Compound, Space group, Case, Method, Remark, Result
ScAl7N8, Cm, "Na on Sc's site, an ordered alloy", HSE06, this charge state isn't settled, "Na–N nearest-neighbour bond length for charge +1 2.17 Å; off-center distance of the Na dopant, charge state +1 0.06 Å; Na–N nearest-neighbour bond length for charge 0 2.14 Å; off-center distance of the Na dopant, charge state 0 0.07 Å"
Al7BN8, Cm, "Na on Al's site, an ordered alloy, on the 4b site with 4 N neighbours at a mean 1.90 Å", HSE06, this charge state isn't settled, "Na–N nearest-neighbour bond length for charge -2 2.13 Å; off-center distance of the Na dopant, charge state -2 0.10 Å"